Simulation summary

| crystal | symmetry | case | theory | remark | substitution energy [eV] |
|---|---|---|---|---|---|
| YCu4Ga6 | P-6m2 | Al substituting for Ga (12-fold site), 1 in 18 | HSE06 hybrid DFT | - | -0.11 |
| GeSiTa2V2 | P4mm, No. 99 | Al_Ge center, substitution level 1/4 | PET-OMAD-S (machine-learned potential) | - | 0.90 |
| Ge3Si10Sn | R3m, No. 160 | In_Ge center (site 2 of 3), substitution level 1/9 | r2SCAN meta-GGA | - | 0.81 |
| Zn3S2Se | P-4m2 | P substituting for S (site 2 of 2), 1 in 16 | HSE06 hybrid DFT | doubtful: it includes the strain energy of another functional's geometry | 3.01 |
| Sn9SrY2 | P4/mmm, No. 123 | Hf_Y center, substitution level 1/4 | r2SCAN+SOC | - | 2.05 |
| Hf5N2Zr2 | C2/m, No. 12 | O_N center, substitution level 1/8 | HSE06 hybrid DFT | doubtful: it includes the strain energy of another functional's geometry | -1.57 |
| Ag2Li2S4Ti | I-42m, No. 121 | vanadium substituting for Ti, substitution level 1/4 | HSE06 hybrid DFT | - | 1.55 |
| spinel Ga2O4Zn | - | As_Ga center, substitution level 1/8 | GGA-PBEsol | - | 3.37 |
| Ba2GeSe4 | P21/m, No. 11 | Pb_Ge center, substitution level 1/4 | LAK | doubtful: it includes the strain energy of another functional's geometry | 1.22 |
| Ba2BrP7 | P21/m, No. 11 | As_P center (site 5 of 5), substitution level 1/28 | r2SCAN meta-GGA | - | 0.20 |
| monoclinic Cu2SiS3 | Cc | V substituting for Si, 1 in 6 | GGA-PBEsol | - | -0.29 |
| AsS2Sb2 | C2/m, No. 12 | Ir_Sb center (5-fold site), substitution level 1/12 | HSE06+D3(BJ) | - | 0.55 |
| L21 AlNbRu2 | - | Ag_Nb center, substitution level 1/8 | r2SCAN meta-GGA | - | 3.53 |
| Si3Ta5 | Fmmm, No. 69 | Bi_Si center (9-fold site), substitution level 1/12 | r2SCAN+rVV10 | - | 5.22 |
| CoGa5Sr | P4/mmm, No. 123 | Hf_Sr center, substitution level 1/4 | HSE06 hybrid DFT | - | -1.43 |
| Cd5HgTe6 | P1 | Bi substituting for Cd (site 4 of 5), 1 in 10 | SCAN | doubtful: it includes the strain energy of another functional's geometry | 2.15 |
| stannite Cu2GeTe4Zn | - | Pb_Ge center, substitution level 1/4 | PBEsol+D3(BJ) | doubtful: it includes the strain energy of another functional's geometry | 0.35 |
| MoN | P3m1, No. 156 | Pb_Mo center, substitution level 1/18 | DFT-LDA | doubtful: it includes the strain energy of another functional's geometry | 5.05 |
| Co2B | I4/mcm | Na substituting for Co, 1 in 16 | r2SCAN+rVV10 | - | 3.43 |
| Ag2InSnTe4 | I-42m, No. 121 | Ti_Sn center, substitution level 1/4 | r2SCAN meta-GGA | doubtful | -1.29 |
| Pb7S5Se2 | C2/m, No. 12 | Sn_Pb center (site 4 of 4), substitution level 1/21 | GGA-PBEsol | - | 0.23 |
| hexagonal close-packed Al | - | Hg_Al center, substitution level 1/48 | r2SCAN meta-GGA | - | 0.93 |
| Al4InP5 | I-4m2, No. 119 | Sn_In center, substitution level 1/5 | r2SCAN+D3(BJ)-ATM | doubtful: it includes the strain energy of another functional's geometry | 1.61 |
| tetragonal CsO2 | I4/mmm, No. 139 | K_Cs center, substitution level 1/8 | GGA-PBEsol | - | 0.17 |